When ZnBe₂S₃ (Fdd2) is calculated with BSE on r2SCAN, the X-ray linear dichroism (XLD) at the sulfur K edge is 0.13 Mb and the E_CBM − E_peak for the first S K-edge XANES peak (BSE) is -1.7 eV.
We ran BSE on r2SCAN on thionyl difluoride (P2₁2₁2₁) and found that its X-ray linear dichroism (XLD) at the sulfur K edge is 1.58 Mb and its E_CBM − E_peak for the first S K-edge XANES peak (BSE) is 6.9 eV.